Calculated properties

[GW (G₀W₀@r2SCAN)] rhombohedral cadmium metastannate: computed bandgap energy = 2.70 eV [measured: band gap = 3.07 eV (ilmenite)]